DFT results

Calculations on the (101) surface of NaReO4 (I41/a) with DFT (r2SCAN) yield an ionization potential of 7.44 eV.
Calculations on the (010) surface of Sb4P3O16Se (Cm) with r²SCAN+rVV10 (remark: perhaps lowered by a distortion) yield a surface energy per unit area of 0.85 J/m^2.
With r²SCAN+rVV10, we obtain for perovskite lutetium nickelate (Pnma) a net magnetic moment μ of 0.20 Bohr magnetons per atom.
Calculations on LiPd2Ag3 (P4/mmm) with DFT (r2SCAN) yield a net magnetic moment μ of 0.00 Bohr magnetons per atom.